Compound	Symmetry	Theory	Result
Sn3C4Si3	Imm2	r2SCAN meta-GGA	ρ_calc 5.065 g/cm³; mean nearest-neighbour distance 2.087 Å; cell parameter a 3.112 Å; lattice parameter b 3.121 Å; unit cell dimension c 32.98 Å; average C-site bond length (4 nearest neighbors) 1.894 Å
Y3InS6	Cmc21	r2SCAN meta-GGA	ρ_calc 4.032 g/cm³; mean nearest-neighbour distance 2.578 Å; cell parameter a 10.72 Å; lattice parameter b 13.38 Å; unit cell dimension c 6.590 Å; average Y-site bond length (7 nearest neighbors) 2.823 Å
FeP2S4	C2/m	DFT (PBEsol)	ρ_calc 3.674 g/cm³; mean nearest-neighbour distance 2.203 Å; cell parameter a 13.04 Å; lattice parameter b 3.286 Å; unit cell dimension c 5.673 Å; angle β between the conventional lattice vectors a and c 113.8 deg
HfZr2Si2	P3m1	r2SCAN meta-GGA	ρ_calc 6.366 g/cm³; mean nearest-neighbour distance 2.606 Å; cell parameter a 3.714 Å; unit cell dimension c 18.21 Å; average Si-site bond length (6 nearest neighbors) 2.628 Å
Ti9Cd3CN2	P-3m1	r2SCAN meta-GGA	ρ_calc 6.103 g/cm³; mean nearest-neighbour distance 2.263 Å; cell parameter a 5.921 Å; unit cell dimension c 7.243 Å; average Cd-site bond length (12 nearest neighbors) 2.959 Å
CBr2OS	P21/c	rVV10	ρ_calc 3.113 g/cm³; mean nearest-neighbour distance 1.680 Å; cell parameter a 6.038 Å; unit cell dimension c 7.355 Å; angle β between the conventional lattice vectors a and c 97.36 deg; d_avg (Br site to first-shell neighbours) 2.140 Å
IrPTe	Pmn21	r2SCAN meta-GGA	ρ_calc 10.07 g/cm³; mean nearest-neighbour distance 2.443 Å; cell parameter a 3.852 Å; lattice parameter b 4.947 Å; unit cell dimension c 6.070 Å; average P-site bond length (4 nearest neighbors) 2.452 Å
Al3HfRh8	P3m1	r2SCAN meta-GGA	ρ_calc 9.810 g/cm³; mean nearest-neighbour distance 2.626 Å; cell parameter a 5.093 Å; unit cell dimension c 8.157 Å; average Al-site bond length (16 nearest neighbors) 2.992 Å